Calculated properties

| Formula | Case | Method | Remark | Result |
|---|---|---|---|---|
| pristine Ir(111) | Zn atom (in C2H5Zn; bonded to C, and to 3 Ir of the surface) of reacted ZnEt2 (split into C2H5Zn (on Ir) and C2H5 (on Ir)), coverage 0.98 per nm² | RPBE ΔSCF on r²SCAN+rVV10 geometries | its lab check passed, but had no case like this; its calibration, in a metal, may not carry over; other products may be lower | Zn 2p3/2 core-level binding energy (CLBE, Fermi-level reference, aligned to one measured peak) 1020.78 eV |
| bare, unpassivated amorphous InGaZnO4 | surface Zn atom (bonded to 4 O; 1.8 Å below the adsorbate-free surface's top heavy atom) beside reacted AlMe2Cl (split into CH3AlCl (on O) and CH3 (on O)), coverage 0.86 per nm² | r²SCAN ΔSCF on r²SCAN+rVV10 geometries | its lab check passed, but had no case like this; one small patch, and a learned potential made the glass; its calibration, in a metal, may not carry over; other products may be lower | Zn 2p3/2 binding energy (referenced to the vacuum level of the adsorbate-free surface, calibrated to one measured line) 1027.31 eV |
| fluorinated wurtzite ZnO(10-10), with 11.9 F per nm² | surface Zn atom (bonded to 3 O, and to Cl of the adsorbate; 2.6 Å below the adsorbate-free surface's top heavy atom) beside reacted MoO2Cl2 (split into ClMoO2 (on F, O and Zn) and Cl (on Zn)), coverage 0.75 per nm² | HSE06 ΔSCF on r²SCAN+rVV10 geometries | its lab check passed, but had no case like this; the surface is metastable, as it has a lower form; its calibration, in a metal, may not carry over; other products may be lower | Zn 2p3/2 binding energy (referenced to the vacuum level of the adsorbate-free surface, calibrated to one measured line) 1028.35 eV |
| zinc-blende ZnS(110), with one H2S for each top Zn, a third of them split into SH and H | surface Zn atom (bonded to 4 S; 2.0 Å below the surface's top heavy atom; one of 6 alike) | PBEsol ΔSCF on r²SCAN+rVV10 geometries | its lab check passed, but had no case like this; the surface is metastable, as it has a lower form; its calibration, in a metal, may not carry over | Zn 2p3/2 BE (vs. E_vac, one-point calibration to experiment) 1026.57 eV |
| clean (100) surface of germanium with p(2×2) ordering of buckled dimers | Zn atom (in C2H5Zn; bonded to C, and to Ge of the surface) of reacted ZnEt2 (split into C2H5Zn (on Ge) and C2H5 (on Ge)), coverage 0.78 per nm² | HSE06 ΔSCF on r²SCAN+rVV10 geometries | its lab check passed, but had no case like this; its calibration, in a metal, may not carry over; other products may be lower | Zn 2p3/2 binding energy (referenced to the vacuum level of the adsorbate-free surface, calibrated to one measured line) 1026.91 eV |
| bare monoclinic HfO2(-111) | Zn atom (bonded to 2 C, and to 2 O of the surface) of intact adsorbed ZnEt2, coverage 0.76 per nm² | r²SCAN ΔSCF on r²SCAN+rVV10 geometries | its lab check passed, but had no case like this; its calibration, in a metal, may not carry over | Zn 2p3/2 binding energy (referenced to the vacuum level of the adsorbate-free surface, calibrated to one measured line) 1026.39 eV |
| clean α-Al2O3(0001) | Zn atom (bonded to 2 C, and to O and Al of the surface) of intact adsorbed ZnEt2, coverage 0.73 per nm² | r²SCAN ΔSCF on r²SCAN+rVV10 geometries | its lab check passed, but had no case like this; its calibration, in a metal, may not carry over; at best metastable, as a reacted form is lower | Zn 2p3/2 binding energy (referenced to the vacuum level of the adsorbate-free surface, calibrated to one measured line) 1027.72 eV |
| non-crystalline HfO2 layer over a non-crystalline InGaZn4O7 underlayer | mean line of the regular Zn atoms inside the amorphous InGaZn4O7 in a stack | PBEsol ΔSCF on HSE06 geometries | one small model of the interface | XPS binding energy of Zn 2p3/2 from the valence-band edge of amorphous InGaZn4O7, with single-line calibration to experiment 1020.03 eV |
| gaseous zinc dichloride (ZnCl2) | Zn atom (bonded to 2 Cl), isolated molecule | HSE06 ΔSCF on r²SCAN+rVV10 geometries | its lab check passed, but lacked some of these elements; its calibration, in a metal, may not carry over | Zn 2p3/2 BE (vs. E_vac, one-point calibration to experiment) 1030.82 eV |
| gaseous diisopropylzinc (Zn(iPr)2) | Zn atom (bonded to 2 C), isolated molecule | r²SCAN ΔSCF on r²SCAN+rVV10 geometries | its lab check passed, but lacked some of these elements; its calibration, in a metal, may not carry over | Zn 2p3/2 BE (vs. E_vac, one-point calibration to experiment) 1028.25 eV |
| clean NiSi(010) slab (Miller indices referred to the Pnma cell with b shortest) | Zn atom (in CH3Zn; bonded to C, and to 2 Si and 2 Ni of the surface) of reacted ZnMe2 (split into CH3Zn (on Ni and Si) and CH3 (on Si)), coverage 0.89 per nm² | PBEsol ΔSCF on r²SCAN+rVV10 geometries | its lab check passed, but had no case like this; the thin slab distorts; the surface is metastable, as it has a lower form; its calibration, in a metal, may not carry over; other products may be lower | Zn 2p3/2 core-level binding energy (CLBE, Fermi-level reference, aligned to one measured peak) 1021.29 eV |